Calculated properties

Within PBEsol, As5GaIn4 [R3m] is found to have a volume of 27.1 Å³ per atom.
Within PET-OMat-S (machine-learned potential), Fe2SiSn [P-6m2] is found to have an elastic constant C44 of 49.12 GPa and a highest zone-centre vibration of the computed cell of 353.8 cm⁻¹.
Within r2SCAN, O8Sn3V [Immm] is found to have a net magnetic moment of 0.08 μB per atom.
S4TaW [P1] was studied in optB88-vdW, where its volume equals 18.8 Å³ per atom.
Within PBEsol, a (11-20)-oriented surface of GaInN2 [P3m1] (6.7 Å slab) is found to have a surface energy of 1.39 J/m².
Within PBEsol, Mn substituting for Fe in tetragonal Fe2B [I4/mcm] (1 in 16) is found to have a density of states within about 0.4 eV of the Fermi level of 0.914 states/eV per atom, a spin polarisation near the Fermi level of -0.73 %, a net spin moment of the cell of 24.52 μB and a largest spin moment on one atom of 1.728 μB.
Within MACE-MPA-0 (machine-learned potential), a Nb substitutional on Mo (Nb_{Mo}) (site 1 of 2) in C2MoSi [P3m1] (1/8 substitution) is found to have a substitution energy of -0.63 eV.
A (11-20)-oriented surface of AsGaInP [R3m] (4.1 Å slab) was studied in PET-OMat-S+D3(BJ) (machine-learned potential), where its surface energy equals 0.67 J/m².